DFT results

With DFT-r2SCAN, we obtain for Ce$_3$PaSc$_2$ (I4$_1$/amd) a formation energy per atom of 0.1 eV/atom. Calculations on BaTe$_2$ (Pa$\bar{3}$) with DFT-PBE yield a formation energy per atom of -1.1 eV/atom. With r2SCAN+D4, we obtain for AsI$_3$ (P$\bar{1}$) a magnetization M of 0.0 μB/atom. Calculations on Na$_2$CaCl$_4$ (I$\bar{4}$2d) with r2SCAN+rVV10 yield a mean atomic volume of 23 Å3/atom.